Simulation summary

| crystal | system | theory | remark | mean Bader charge before the modification (surface Hf bonded to 1 F of the added atoms) [e] | mean Bader charge after the modification (surface Hf bonded to 1 F of the added atoms) [e] | mean length of the intact back bonds to O before the modification (surface Hf bonded to 1 F of the added atoms) [Å] | mean length of the intact back bonds to O after the modification (surface Hf bonded to 1 F of the added atoms) [Å] |
|---|---|---|---|---|---|---|---|
| HF-adsorbed aminated monoclinic HfO₂(001) (7.6 HF/nm² on a surface with 3.8 bridging NH₂/nm² and 3.8 bridging OH/nm²) | periodic surface cell, 1.05 nm² in area | r2SCAN+rVV10 | a rebuilt layer, which a real surface needn't reach; the starting surface has a lower form | 2.70 | 2.75 | 2.155 | 2.119 |